InGaAl2As2Sb2 (Fmm2) / GW (G₀W₀@PBE) / calculated band-gap energy: 0.6 eV